transition-state theory on ωB97M-V//r2SCAN+rVV10 gives the reaction O-H* + Ti(NMe2)4 → O-Ti(NMe2)3* + HNMe2 (Ti(NMe2)4 = tetrakis(dimethylamido)titanium) at a full inhibitor layer of bis(dimethylamino)dimethylsilane (bound by SiMe2(NMe2)2 + H* → SiC4H12N* + C2H7N; 2.1 per nm²) on amorphous SiO2 with 4.1 OH per nm² (1.45 nm² cell, gas at 10 Pa) (remark: not checked against measurements; an unconfirmed saddle; one patch of a glass that a learned potential made; the slab has a lower form; with estimated vibrations) an Arrhenius activation energy Ea with the adsorbed state as initial state, T = 250 °C of 0.43 eV, a log10 of the surface reaction rate constant relative to the adsorbed state, k in s⁻¹, T = 250 °C of 7.1, a log10(k_rev/s⁻¹) at 250 °C of 8.6 and a log10 of the reactive uptake coefficient at 250 °C of -5.2.
transition-state theory on rev-vdW-DF2//r2SCAN+rVV10 gives the reaction [C2H5O]* + HfCl4 → Cl* + [C2H5O]HfCl3 at a full inhibitor layer of ethanol (bound by EtOH + OH* → C2H5O* + H2O; 5.9 per nm²), less one molecule per cell, on OH-terminated amorphous HfO2 (6.7 OH nm⁻²) (in-plane cell area 1.19 nm², pressure of the gas 10 Pa) (remark: not checked against measurements; from a constrained structure, not a true saddle; one patch of a glass that a learned potential made; the top may be a constrained point on the way into the layer; with estimated vibrations) an Arrhenius activation energy Ea with the adsorbed state as initial state, T = 250 °C of 0.24 eV, a log10 of the surface reaction rate constant relative to the adsorbed state, k in s⁻¹, T = 250 °C of 9.8 and a log10 of the reactive uptake coefficient at 250 °C of -2.8.
transition-state theory on r2SCAN+rVV10 gives the reaction [C2H2O2]H* + RuO4 → [C2H2O2]ORuO2(OH)* at a full inhibitor layer of acetic acid (bound by AcOH → C2H3O2* + ½ H2; 6.7 per nm²) on bare Cu(111) (1.48 nm² cell, gas at 10 Pa) (remark: not checked against measurements; from a constrained structure, not a true saddle; the adsorbed precursor is ionized, so this holds only at about one per cell; with estimated vibrations) an Arrhenius activation energy Ea with the adsorbed state as initial state, T = 250 °C of 0.13 eV, a base-10 logarithm of the Arrhenius A factor for reaction from the adsorbed precursor state in s⁻¹ at 250 °C of 11.6, a log10 of the surface reaction rate constant relative to the adsorbed state, k in s⁻¹, T = 250 °C of 10.3 and a log10(r_fwd / s⁻¹) per site at 250 °C, reverse reaction neglected of 4.3.
transition-state theory on ωB97M-V//r2SCAN+rVV10 gives the reaction N-H* + HfCl4 → N-HfCl3* + HCl at a full inhibitor layer of pivalic acid (bound by tBuCOOH + NH2* → C5H9O2* + NH3; 3.4 per nm²) on amorphous Si3N4 surface with 4.3 NH2 nm⁻² and 4.3 NH nm⁻² (in-plane cell area 1.16 nm², pressure of the gas 10 Pa) (remark: not checked against measurements; from a constrained structure, not a true saddle; its edge-sharing tetrahedra may be unusually reactive; one patch of a glass that a learned potential made; the slab has a lower form; with estimated vibrations) an Arrhenius activation energy Ea with the adsorbed state as initial state, T = 250 °C of 3.12 eV, a log10 of the surface reaction rate constant relative to the adsorbed state, k in s⁻¹, T = 250 °C of -19.3 and a log10 of the reactive uptake coefficient at 250 °C of -32.6.
transition-state theory on rev-vdW-DF2//r2SCAN+rVV10 gives the reaction [C4H9S]* + TiCl4 → Cl* + [C4H9S]TiCl3 at a full inhibitor layer of butanethiol (bound by BuSH → C4H9S* + ½ H2; 5.7 per nm²) on bare Ru(0001) (1.57 nm² cell, gas at 10 Pa) (remark: not checked against measurements; from a constrained structure, not a true saddle; the top may be a constrained point on the way into the layer; with estimated vibrations) an Arrhenius activation energy Ea with the adsorbed state as initial state, T = 250 °C of 2.81 eV, a log10 of the surface reaction rate constant relative to the adsorbed state, k in s⁻¹, T = 250 °C of -15.0 and a log10 of the reactive uptake coefficient at 250 °C of -26.6.
transition-state theory on r2SCAN+rVV10 predicts that the reaction Mo(NMe2)4 → C8H23MoN4* + H* (by C-H scission; Mo(NMe2)4 = tetrakis(dimethylamido)molybdenum) on W(110) (clean surface) (in-plane cell area 1.13 nm², pressure of the gas 10 Pa) (remark: this method missed its lab check on sticking probabilities; a lower, reacted state exists; other bonds change too; the adsorbed molecule has a nearly broken bond; with estimated vibrations) has an Arrhenius activation energy Ea with the adsorbed state as initial state, T = 250 °C of 0.42 eV, a base-10 logarithm of the Arrhenius A factor for reaction from the adsorbed precursor state in s⁻¹ at 250 °C of 13.0 and a log10 of the surface reaction rate constant relative to the adsorbed state, k in s⁻¹, T = 250 °C of 9.0.
transition-state theory on ωB97M-V//r2SCAN+rVV10 gives the reaction Mo(CO)6 → Mo(CO)5* + CO at a full inhibitor layer of (dimethylamino)trimethylsilane (bound by SiMe3(NMe2) + H* → SiC3H9* + C2H7N; 2.7 per nm²), less one molecule per cell, on OH-terminated amorphous Al2O3 (7.2 OH nm⁻²) (in-plane cell area 1.11 nm², pressure of the gas 10 Pa) (remark: not checked against measurements; one patch of a glass that a learned potential made; the slab has a lower form; with estimated vibrations) an Arrhenius activation energy Ea with the adsorbed state as initial state, T = 250 °C of 1.29 eV, a log10 of the surface reaction rate constant relative to the adsorbed state, k in s⁻¹, T = 250 °C of -1.0, a log10(k_rev/s⁻¹) at 250 °C of 3.5 and a log10 of the reactive uptake coefficient at 250 °C of -11.3.